DFT results

Compound  Symmetry  System  Method  Result  measured
cubic barium titanate  Pm-3m, #221  -  DFT-LDA  CBM effective mass 0.60 m_0  BaTiO3 (P4mm): electron mass 6.5 m_e (n-type)
Tl2CdSnTe4  I-42m  on the lattice of Tl2CdGeTe4  WC  theoretical E<sub>gap</sub> 0.24 eV  -
Pb2SnTiO6  Fm-3m  -0.75% biaxial strain in the (001) plane  PBEsol+U  harmonic mean of the directional hole effective masses 0.505 m_0; elastic strain energy 1.453 meV per atom; avg. in-plane stress (+ = tension) -2.520 GPa  -
tetragonal ZrO<sub>2</sub> (zirconia)  P4<sub>2</sub>/nmc, #137  (001) plane strained biaxially by -3.6%, remaining dimensions unchanged  DFT (PBE)  elastic strain energy 56.31 meV per atom; avg. in-plane stress (+ = tension) -23.33 GPa  -
tetragonal YGa<sub>2</sub>AlN<sub>4</sub>  P-42m, #111  -  HSE06@PBE  theoretical E<sub>gap</sub> 2.51 eV  -
trigonal Ge<sub>5</sub>C<sub>7</sub>  P3m1, #156  at 2 gigapascals  GFN1-xTB (tight binding)  mean density of states in a window of roughly ±0.4 eV centred on E<sub>F</sub> 0.180 states/eV per atom  -
HfFe5Sn2Ge2  Cm  -  MACE-MPA-0 (machine-learned potential)  lowest q = 0 optical phonon frequency ν<sub>opt</sub> (minus sign if imaginary) 62.69 cm-1  -
SnGe3Se4  C2/m  -0.5% biaxial strain in the (001) plane  PET-OMat-S (machine-learned potential)  elastic strain energy 0.369 meV per atom; avg. in-plane stress (+ = tension) -0.497 GPa  -
tetragonal MnFeNi<sub>2</sub>  P4/mmm, #123  ε<sub>biax</sub> = -3% in the (001) plane  DFT (PBEsol)  (001) out-of-plane strain 2.889 %  -
tetragonal Rh<sub>2</sub>CoNiAl<sub>4</sub>  P4/mmm, #123  -  r2SCAN meta-GGA  magnetic moment per atom 0.04 μ_B/atom  -
trigonal B<sub>3</sub>ScAl<sub>2</sub>N<sub>6</sub>  P31m, #157  -  PET-MAD-S 1.6 (machine-learned potential)  C11 183.9 GPa; C12 322.6 GPa; C13 142.8 GPa; C33 601.6 GPa; C44 18.14 GPa  -
trigonal WMoS<sub>3</sub>Se  P3m1, #156  -  GW (G0W0 from PBE)  theoretical minimum direct energy gap 2.078 eV  -
monoclinic HgZn<sub>5</sub>S<sub>6</sub>  Pm, #6  -  rSCAN  CBM effective mass 0.18 m_0  -
tetragonal TiTaRu<sub>2</sub>  P4/mmm, #123  -1% [001] uniaxial strain  DFT (PBE)  cell volume per atom 15.2 Å^3/atom  -
trigonal Al<sub>2</sub>AsSb  P3m1, #156  -  PBE+D3  formation energy -0.29 eV atom⁻¹  -
Nb3Co3Ge2Si  P-62m  -2% biaxial strain in the (10-10) plane  DFT (PBEsol)  theoretical E<sub>gap</sub> 0.00 eV  -